{"formula": "Ga2TeS2", "sg": "P1", "xc": "DFT-LDA", "remark": "doubtful: it includes the strain energy of another functional's geometry", "formation enthalpy [eV/atom]": -0.53}
{"formula": "Cd3ZnP8", "sg": "C222", "xc": "PET-OMAD-S (machine-learned potential)", "formation enthalpy [eV/atom]": -0.12}
{"formula": "AuCo3", "sg": "Pm-3m", "case": "(111) surface, 6.3 Å film", "xc": "GGA-PBEsol", "remark": "doubtful", "spin polarization near the Fermi level [%]": -77.55}
{"formula": "aluminum oxide", "sg": "Pbcn", "experiment": "Al2O3 (hR10, R-3c): band gap 8.7 eV (ceramic, >99% purity)", "xc": "PBE+D3(BJ)", "calculated bandgap energy [eV]": 5.48}
{"formula": "Mg3Cu5", "sg": "C222", "xc": "revPBE+D3(BJ)", "D(E) averaged from about 0.4 eV below to about 0.4 eV above EF [states/eV per atom]": 0.280}
{"formula": "YAlO3", "sg": "R32", "case": "neutral Y vacancy, 40-atom cell, from the pure elements", "xc": "r²SCAN", "defect formation energy [eV]": 11.36}
{"formula": "NbN", "case": "(10-10) film, about 8 Å thick, with Hf for the outermost Nb", "xc": "GGA-PBE", "D(E) averaged from about 0.2 eV below to about 0.2 eV above EF [states/eV per atom]": 0.374}
{"formula": "Pb4S3Se", "sg": "R-3m", "case": "V_Se⁰ defect, 32-atom cell", "xc": "HSE", "calculated HOMO-LUMO gap [eV]": 0.176, "highest spin moment of any atom [μB]": 0.001}
{"formula": "rutile-type iridium oxide", "case": "(110) surface, 9.6 Å film", "xc": "SevenNet-0 (machine-learned potential)", "E_surf [J/m2]": 0.95}
{"formula": "CoTiSi", "sg": "Pnma", "case": "(010) surface, 7.3 Å film", "xc": "DFT-LDA", "remark": "doubtful: it includes the strain energy of another functional's geometry", "E_surf [J/m2]": 3.16}
{"formula": "molybdenum mononitride", "sg": "P63/mmc", "case": "S_N defect, 1 in 16", "xc": "WC", "D(E) averaged from about 0.4 eV below to about 0.4 eV above EF [states/eV per atom]": 0.446}
{"formula": "BaPb3HF7", "sg": "Amm2", "xc": "GGA-PBEsol", "V/N [Å3/atom]": 17.6}
{"formula": "MoTiC2", "sg": "R-3m", "case": "(11-20) surface, 9.1 Å film", "xc": "GGA-PBEsol", "E_surf [J/m2]": 3.22}
{"formula": "WMoCd2O8", "sg": "P2", "case": "V_O⁰ defect (site 4 of 4), 24-atom cell, from the pure elements", "xc": "GGA-PBE", "defect formation energy [eV]": 4.02}
{"formula": "Zr2Ti2CN3", "sg": "R3m", "xc": "DFT-LDA", "D(E) averaged from about 0.4 eV below to about 0.4 eV above EF [states/eV per atom]": 0.349}
{"formula": "Al3N2As", "sg": "Cm", "xc": "r²SCAN", "D(E) averaged from about 0.4 eV below to about 0.4 eV above EF [states/eV per atom]": 0.121}